First-principles data

Q: What does PET-OMat-S (machine-learned potential) give for CdHgSSe in #156?
A: The bulk modulus is 47 GPa.

Q: What does DFT (PBEsol) give for a two-dimensional crystal of Hf₂Zr₂Se₄Te₃S (-1% uniaxial strain along a shortest lattice vector)?
A: The energy relative to the unstrained cell is 0.807 meV/atom and the uniaxial stress, positive in tension is -0.613 N/m.